Calculated properties

gaseous Si(OH)4, name: tetrahydroxysilane by ωB97M-V//ωB97X-D3(BJ) (remark: not checked against measurements) → adiabatic ionization energy 10.94 eV